| formula | space group | system | functional | remark | result |
|---|---|---|---|---|---|
| NbMo5Ir2 | P-4m2 | - | vdW-DF | doubtful: it includes the strain energy of another functional's geometry | formation energy from the elements -0.13 eV atom⁻¹ |
| NbVW2 | F-43m | - | DFT-PBEsol | - | Debye temperature derived from elastic moduli 313.1 K |
| Li7TaO6 | R3 | +1.2% uniaxial strain along [0001] | r2SCAN+D3(BJ)-ATM | - | average electronic part of the relative permittivity 3.236; directionally averaged long-wavelength refractive index 1.799; birefringence Δn (n_e − n_o) 0.048 |
| HfRuIrAl | F-43m | +2% uniaxial strain along [111] | DFT (r2SCAN) | doubtful: the gap is so narrow that the bands may be crossed or inverted | calculated band gap E_g 0.04 eV |